Calculated properties

GeAsSe (Pnna), B on Se's site by r2SCAN+rVV10 with HSE06 band edges (remark: such peaks were too low in GaN) -> emission peak energy for radiative hole capture in charge state -1 1.03 eV
cyclic C(CH(CH$_{3}$)$_{2}$)CH$_{2}$CH$_{2}$CH(CH$_{3}$)CH$_{2}$CH$_{2}$ adsorbed on Ru(10$\bar{1}$5) by RPBE//rev-vdW-DF2 (remark: the same calculation in rev-vdW-DF2 missed its lab check) -> E$_{form}$ using CH$_{4}$ gas and H$_{2}$ gas as references 9.21 eV
m-hafnia, gold interstitial, overall spin moment 0 μB when the defect charge is +1, 1 μB when it is 0 by DD-r2SCAN (remark: one charge is never the lowest (negative U); the host also self-traps holes; such barriers missed their lab check, and real ones can be far lower) -> Marcus barrier for hole capture in charge state 0 2.22 eV
clean Si(001)-2×1, strained by −3.0% in its plane, with its top layer of Sb, reaction 2 Sb (top layer) → Sb2(g) + a dimer vacancy (desorption of a group V dimer) at the two atoms of one dimer (bare Sb and bare Sb), 2.22 nm² slab cell by HSE06-D3(BJ)//r2SCAN+rVV10 (remark: not checked against measurements; for the first to leave a perfect terrace) -> ΔE to the non-interacting products (reaction energy) 4.65 eV, E$_{rxn}$, adsorbed final state, no desorption 3.31 eV, desorption energy of the gas-phase product 1.34 eV